## bcc V, point defect $\mathrm{Mo_{V}}$, 1/32 substitution
PBE results
a: 3.001 Å
⟨d$_{NN}$⟩ (dopant site, 8-fold coordination): 2.607 Å
relative change in volume per atom: 0.460 %

## Ge$_2$Si$_5$C [Pmm2, #25], neutral point defect $\mathrm{V_{Si}}$ (site 2 of 3), 32-atom simulation cell, with respect to the elemental phases
PBEsol results
E$_f$: 1.81 eV